{"compound": "tetragonal (P42/nmc) HfO2 with Y on 6.25% of the cation sites, Ti on 3.12% of the cation sites and compensating vacancies on 1.56% of the O sites", "system": "stress-free, one quasi-random Hf29Y2TiO63 cell", "method": "r2SCAN+rVV10", "effective coordination number around O": 3.3, "average length of bonds to O [Å]": 2.136}
{"compound": "Pca21-phase HfO2 doped with 3.12% Y and 3.12% Gd (cation-site basis) and containing 1.56% compensating O vacancies (O-site basis)", "system": "stress-free, one quasi-random Hf30YGdO63 cell", "method": "r2SCAN+rVV10", "effective coordination number around O": 3.4, "average length of bonds to O [Å]": 2.133}
{"compound": "polar orthorhombic (Pca21) Hf0.5Zr0.5O2 with Sc on 6.25% of the cation sites and compensating vacancies on 1.56% of the O sites", "system": "clamped to the polar phase's (001) plane at +2% biaxial strain, in its own lowest orientation, one quasi-random Hf15Zr15Sc2O63 cell", "method": "r2SCAN+rVV10", "effective coordination number around O": 3.4, "average length of bonds to O [Å]": 2.143}
{"compound": "ZrO2:Y,Mo (12.5 and 6.25 cat%, respectively) in the monoclinic P21/c phase", "system": "stress-free, one quasi-random Zr26Y4Mo2O64 cell", "method": "r2SCAN+rVV10", "effective coordination number around O": 3.3, "average length of bonds to O [Å]": 2.131}
{"compound": "antipolar Pbca-Hf0.5Zr0.5O2 with 6.25% of the host cations replaced by titanium", "system": "clamped to the polar phase's (001) plane at +2% biaxial strain, in its own lowest orientation, one quasi-random Hf15Zr15Ti2O64 cell", "method": "r2SCAN+rVV10", "effective coordination number around O": 3.4, "average length of bonds to O [Å]": 2.142}
{"compound": "P42/nmc-phase Hf0.5Zr0.5O2 whose cation sites are 6.25% Lu and whose O sites are 1.56% vacant, the vacancies compensating the dopant", "system": "stress-free, one quasi-random Hf15Zr15Lu2O63 cell", "method": "r2SCAN+rVV10", "effective coordination number around O": 3.4, "average length of bonds to O [Å]": 2.157}
{"compound": "tetragonal ZrO2:Y,V (P42/nmc, 3.12% Y and 3.12% V relative to all cations)", "system": "stress-free, one quasi-random Zr30YVO64 cell", "method": "r2SCAN+rVV10", "effective coordination number around O": 3.2, "average length of bonds to O [Å]": 2.129}
{"compound": "Pca21-phase ZrO2 doped with 12.5% La and 6.25% Ti (cation-site basis) and containing 3.12% compensating O vacancies (O-site basis)", "system": "stress-free, one quasi-random Zr26La4Ti2O62 cell", "method": "r2SCAN+rVV10", "remark": "the polar phase is strongly distorted", "effective coordination number around O": 3.2, "average length of bonds to O [Å]": 2.141}
{"compound": "tetragonal (P42/nmc) Hf0.5Zr0.5O2 with Si on 6.25% of the cation sites", "system": "clamped to the polar phase's (001) plane at +2% biaxial strain, in its own lowest orientation, one quasi-random Hf15Zr15Si2O64 cell", "method": "r2SCAN+rVV10", "remark": "the tetragonal cell is distorted, and is tetragonal only on average", "effective coordination number around O": 2.9, "average length of bonds to O [Å]": 2.071}
{"compound": "Hf0.5Zr0.5O2 with the monoclinic P21/c structure, Mg acceptors on 6.25% of the cation sublattice, O-site vacancies (3.12%) providing charge compensation", "system": "clamped to the polar phase's (001) plane at 0% biaxial strain, in its own lowest orientation, one quasi-random Hf15Zr15Mg2O62 cell", "method": "r2SCAN+rVV10", "effective coordination number around O": 3.4, "average length of bonds to O [Å]": 2.126}
{"compound": "P42/nmc-phase Hf0.5Zr0.5O2 whose cation sites are 6.25% Gd and whose O sites are 1.56% vacant, the vacancies compensating the dopant", "system": "clamped to the polar phase's (111) plane at +2% biaxial strain, in its own lowest orientation, one quasi-random Hf15Zr15Gd2O63 cell", "method": "r2SCAN+rVV10", "remark": "the tetragonal cell is distorted, and is tetragonal only on average", "effective coordination number around O": 3.3, "average length of bonds to O [Å]": 2.145}
{"compound": "Ge-doped monoclinic Hf0.5Zr0.5O2 (P21/c) with 6.25% of cation sites substituted", "system": "clamped to the polar phase's (001) plane at -3% biaxial strain, in its own lowest orientation, one quasi-random Hf15Zr15Ge2O64 cell", "method": "r2SCAN+rVV10", "effective coordination number around O": 3.2, "average length of bonds to O [Å]": 2.090}
{"compound": "wurtzite Al0.75Sc0.25N co-doped with 4.17% C and 4.17% O on the anion sublattice", "system": "stress-free, one quasi-random Al36Sc12C2N44O2 cell", "method": "r2SCAN+rVV10", "effective coordination number around O": 3.7, "average length of bonds to O [Å]": 1.958, "effective coordination number around C": 3.9, "average length of bonds to C [Å]": 2.028}
{"compound": "polar o-Hf0.5Zr0.5O2 with 6.25% of the cations replaced by Al and 1.56% of the O sites left vacant as compensation", "system": "clamped to the polar phase's (001) plane at -3% biaxial strain, in its own lowest orientation, one quasi-random Hf15Zr15Al2O63 cell", "method": "r2SCAN+rVV10", "effective coordination number around O": 3.3, "average length of bonds to O [Å]": 2.105}
{"compound": "Hf0.5Zr0.5O2:Sn (non-polar orthorhombic, Pbcn) with Sn at 6.25% of cation sites and 3.12% uncompensated vacancies on the O sites", "system": "stress-free, one quasi-random Hf15Zr15Sn2O62 cell", "method": "r2SCAN+rVV10", "effective coordination number around O": 2.9, "average length of bonds to O [Å]": 2.085}
{"compound": "tetragonal (P42/nmc) Hf0.5Zr0.5O2 with Lu on 6.25% of the cation sites and compensating vacancies on 1.56% of the O sites", "system": "clamped to the polar phase's (111) plane at 0% biaxial strain, in its own lowest orientation, one quasi-random Hf15Zr15Lu2O63 cell", "method": "r2SCAN+rVV10", "effective coordination number around O": 3.4, "average length of bonds to O [Å]": 2.155}
{"compound": "Pca21-phase ZrO2 doped with 12.5% Al and 6.25% Si (cation-site basis) and containing 3.12% compensating O vacancies (O-site basis)", "system": "stress-free, one quasi-random Zr26Al4Si2O62 cell", "method": "r2SCAN+rVV10", "remark": "the polar phase is strongly distorted", "effective coordination number around O": 2.8, "average length of bonds to O [Å]": 2.029}
{"compound": "Ga,Ta-codoped polar orthorhombic ZrO2 (Pca2₁) with 12.5% Ga and 12.5% Ta on the cation sites", "system": "stress-free, one quasi-random Zr24Ga4Ta4O64 cell", "method": "r2SCAN+rVV10", "effective coordination number around O": 3.1, "average length of bonds to O [Å]": 2.096}
{"compound": "tetragonal ZrO2:Y,Nb (P42/nmc, 6.25% Y and 6.25% Nb relative to all cations)", "system": "clamped to the polar phase's (001) plane at -2% biaxial strain, in its own lowest orientation, one quasi-random Zr28Y2Nb2O64 cell", "method": "r2SCAN+rVV10", "effective coordination number around O": 3.2, "average length of bonds to O [Å]": 2.140}
{"compound": "(Y, Si)-codoped HfO2 in the antipolar Pbca structure (6.25% and 3.12% cation substitution, respectively, with compensating vacancies at 1.56% of O sites)", "system": "stress-free, one quasi-random Hf29Y2SiO63 cell", "method": "r2SCAN+rVV10", "effective coordination number around O": 3.3, "average length of bonds to O [Å]": 2.103}
{"compound": "(Gd, Si)-codoped ZrO2 in the antipolar Pbca structure (6.25% and 3.12% cation substitution, respectively, with compensating vacancies at 1.56% of O sites)", "system": "stress-free, one quasi-random Zr29Gd2SiO63 cell", "method": "r2SCAN+rVV10", "effective coordination number around O": 3.2, "average length of bonds to O [Å]": 2.117}
{"compound": "polar o-Hf0.5Zr0.5O2 with 6.25% of the cations replaced by Y and 1.56% of the O sites left vacant as compensation", "system": "clamped to the polar phase's (111) plane at +2% biaxial strain, in its own lowest orientation, one quasi-random Hf15Zr15Y2O63 cell", "method": "r2SCAN+rVV10", "effective coordination number around O": 3.3, "average length of bonds to O [Å]": 2.150}
{"compound": "antipolar Pbca phase of Hf0.5Zr0.5O2 with B substituted on 12.5% of the cation sites and 3.12% of the O sites vacant for charge compensation", "system": "stress-free, one quasi-random Hf14Zr14B4O62 cell", "method": "r2SCAN+rVV10", "effective coordination number around O": 2.8, "average length of bonds to O [Å]": 1.977}
{"compound": "polar orthorhombic Hf0.5Zr0.5O2 (space group 29) with a cation-site Te fraction of 12.5%", "system": "stress-free, one quasi-random Hf14Zr14Te4O64 cell", "method": "r2SCAN+rVV10", "effective coordination number around O": 3.3, "average length of bonds to O [Å]": 2.134}
{"compound": "w-GaN:(Mg,O) with Mg substituting 4.17% of cations and O substituting 4.17% of anions", "system": "stress-free, one quasi-random Ga46Mg2N46O2 cell", "method": "r2SCAN+rVV10", "effective coordination number around O": 4.0, "average length of bonds to O [Å]": 2.000}
{"compound": "tetragonal Hf0.5Zr0.5O2 in P42/nmc with La at 6.25% of the cation sites, compensating O vacancies at 1.56% and non-compensating O vacancies at 1.56% of the O sites", "system": "stress-free, one quasi-random Hf15Zr15La2O62 cell", "method": "r2SCAN+rVV10", "remark": "the tetragonal cell is distorted, and is tetragonal only on average", "effective coordination number around O": 3.3, "average length of bonds to O [Å]": 2.151}
{"compound": "w-AlN:(Be,O) with Be substituting 4.17% of cations and O substituting 4.17% of anions", "system": "stress-free, one quasi-random Al46Be2N46O2 cell", "method": "r2SCAN+rVV10", "effective coordination number around O": 3.1, "average length of bonds to O [Å]": 1.852}
{"compound": "Y-doped wurtzite Zn0.67Mg0.33O with Y on 12.5% of cation sites and charge-compensating vacancies on 6.25% of cation sites", "system": "stress-free, one quasi-random Zn23Mg16Y6O48 cell", "method": "r2SCAN+rVV10", "effective coordination number around O": 3.8, "average length of bonds to O [Å]": 2.001}
{"compound": "antipolar Pbca phase of Hf0.5Zr0.5O2 with La substituted on 6.25% of the cation sites and 1.56% of the O sites vacant for charge compensation", "system": "clamped to the polar phase's (111) plane at +1% biaxial strain, in its own lowest orientation, one quasi-random Hf15Zr15La2O63 cell", "method": "r2SCAN+rVV10", "effective coordination number around O": 3.3, "average length of bonds to O [Å]": 2.150}
{"compound": "Hf0.5Zr0.5O2 with the monoclinic P21/c structure, Be acceptors on 3.12% of the cation sublattice, O-site vacancies (1.56%) providing charge compensation", "system": "stress-free, one quasi-random Zr16Hf15BeO63 cell", "method": "r2SCAN+rVV10", "effective coordination number around O": 3.3, "average length of bonds to O [Å]": 2.103}
{"compound": "Hf0.5Zr0.5O2 with the monoclinic P21/c structure, Y acceptors on 12.5% of the cation sublattice, O-site vacancies (3.12%) providing charge compensation", "system": "clamped to the polar phase's (001) plane at 0% biaxial strain, in its own lowest orientation, one quasi-random Hf14Zr14Y4O62 cell", "method": "r2SCAN+rVV10", "effective coordination number around O": 3.4, "average length of bonds to O [Å]": 2.138}
{"compound": "Hf0.5Zr0.5O2 with the monoclinic P21/c structure, Ni acceptors on 6.25% of the cation sublattice, O-site vacancies (3.12%) providing charge compensation", "system": "stress-free, one quasi-random Hf15Zr15Ni2O62 cell", "method": "r2SCAN+rVV10", "effective coordination number around O": 3.4, "average length of bonds to O [Å]": 2.124}